Calculated properties

B3LYP-D4/C-PCM predicts that the first intermediate in the aqueous cleavage of the Ga-O bond of Ga(OH)2(H2O)-OSn(OH)3 (a cluster model of an oxide of In, Ga, Zn or Sn, such as IGZO or ITO) by HF2⁻ (3 further explicit waters, etchant at 1 mol/L, a path on which the metal first binds the new group; at this point: with the bond whole and a new group other than water on the metal) has a Ga(central)–O(leaving) bond length of 1.972 Å, an internuclear separation R(Ga–F) of the new bond of 1.894 Å and an angle between the newly formed bond and the leaving-group bond of 88 deg.
B3LYP-D4/C-PCM gives the second transition state for hydrolysis of the Ga–As bond in the GaAs cluster model Ga(OH)2(H2O)-AsH2 in water (1 further explicit water, in pure water, hydrolysis; at this point: Ga-O forms and Ga-As breaks) a bond-forming Ga–O distance of 2.751 Å and an entering group–reaction centre–leaving group angle of 176 deg.
B3LYP-D4/C-PCM predicts that the first transition state in the aqueous cleavage of the Ga-O bond of Ga(OH)2(H2O)-OGa(OH)2(H2O) (a cluster model of Ga2O3) by oxalic acid (3 further explicit waters, etchant at 1 mol/L, a path on which the metal first binds the new group; at this point: Ga-O forms) has a bond-forming Ga–O distance of 2.353 Å.